| compound | space group | case | functional | remark | result |
|---|---|---|---|---|---|
| MgY2Ag5 | I4/mmm | neutral Ag vacancy (next to 8 Ag, 2 Mg and 4 Y), 32-atom simulation cell, with respect to the elemental phases | HSE06 hybrid DFT | doubtful: it includes the strain energy of another functional's geometry | energy of formation 0.94 eV |
| Pd6Au3In2Sb | Immm | (001) surface plane, 19.3 Å slab | PET-MAD-S 1.6 (machine-learned potential) | - | E_surf 1.23 J/m^2 |
| PdCu4Zn5 | - | (110) slab, ~8 Å thick | r2SCAN meta-GGA | doubtful | D(E) averaged from about 0.2 eV below to about 0.2 eV above EF 0.396 states/eV per atom |
| Pd5InSe | P4/mmm | Te replacing Se, 1-in-4 replacement | DFT-LDA | - | D(E) averaged from about 0.4 eV below to about 0.4 eV above EF 0.433 states/eV per atom |
| AuAg2 | Fddd | Cd substituting for Ag (next to 8 Ag and 4 Au), 1 in 16 | DFT (PBEsol) | - | energy of substitution -0.35 eV |
| InAl3As2Sb2 | Cmm2 | neutral As vacancy, 32-atom cell, from the pure elements | r2SCAN meta-GGA | - | energy of formation 3.63 eV |
| RbSe3 | P-1 | - | r2SCAN meta-GGA | - | direction-averaged hole mass mh (harmonic mean) 1.662 m_0 |
| La2CuO4 | Cmce | Te substituting for Cu, 1 in 4 | r²SCAN+SOC | - | D(E) averaged from about 0.4 eV below to about 0.4 eV above EF 0.111 states/eV per atom |
| Zr5Ge2Sb | Fmmm | neutral Sb on the Ge site, 32-atom supercell | DFT-LDA | - | D(E) averaged from about 0.4 eV below to about 0.4 eV above EF 0.850 states/eV per atom |
| MnCo2Ni2Pt3 | Cm | - | MACE-MPA-0 (machine-learned potential) | - | E_f -0.13 eV atom⁻¹ |
| YGaAl2 | P4/mmm | Si replacing Al, 1-in-16 replacement | r2SCAN meta-GGA | - | a 4.216 Å; unit-cell parameter c 4.274 Å; average nearest-neighbor distance at the 12-coordinate dopant site 3.003 Å; ΔV_atom/V_atom -0.137 % |
| ordered Pt2ZnSi0.75Ge0.25 | Cm | - | MACE-MPA-0 (machine-learned potential) | - | volume 16.1 Å³ per atom |